First-principles data

compound, symmetry, case, method, remark, surface formation energy [J m⁻²]
La2MgO4, Pbam, (101) surface, r2SCAN, -, 0.76
Li3Ta8Ir8Al3Sn5, Pmm2, (100) surface, r2SCAN, -, 2.45
Tm2Rh3Ge, R-3m, (12-32) surface, r2SCAN, -, 1.73
(110) Mn2WSi surface, "Fm-3m, No. 225", no spin, r2SCAN, -, 3.09
(10-10) Ba3Th2Ge3 surface, "P63/mcm, No. 193", -, r²SCAN+rVV10, -, 0.42
(301) YPd2Si surface, "Pnma, No. 62", -, r2SCAN, -, 1.52
BeZr4Ta2Br12, P-1, (1-10) surface, r²SCAN+rVV10, -, 0.25
(20-1) PaOI3 surface, "C2/m, No. 12", -, r²SCAN+rVV10, -, 0.12
(311) Rh3SbTe2 surface, "Cmcm, No. 63", -, r²SCAN+rVV10, perhaps lowered by a distortion, 0.80
(211) Ag2CdGeS4 surface, "I-4, No. 82", -, r²SCAN+rVV10, -, 0.61
(211) Ca2LaYGa2O8 surface, "Pmc21, No. 26", -, r2SCAN, may be polar, 1.38
(103) CuAgAl surface, "P2/m, No. 10", -, r2SCAN, -, 0.96
(20-1) Mn2Ti2F15 surface, "P21, No. 4", -, r²SCAN+U+rVV10, -, 0.24
(20-21) hexagonal Fe2P surface, -, -, r2SCAN, -, 1.55
(111) MgTiRuPt surface, "F-43m, No. 216", -, r2SCAN, -, 2.51
K2ReO3, Immm, (001) surface, r²SCAN+rVV10, -, 0.32